DFT results

* Pd5LaP (P4/mmm): DFT (PBEsol) density of states within about 0.2 eV of the Fermi level 0.441 states/eV per atom, shear modulus (Hill average) 36.15 GPa, Young's modulus (Hill average) 100.4 GPa, elastic constant C11 203.3 GPa, elastic constant C12 149.5 GPa, elastic constant C13 105.7 GPa
* Sr3AgPd2Zn3Ga3 (Cm): DFT (LDA) (remark: doubtful: it includes the strain energy of another functional's geometry) energy of mixing from SrPdZnGa and SrAgZnGa in the R3m structure 5.401 meV/atom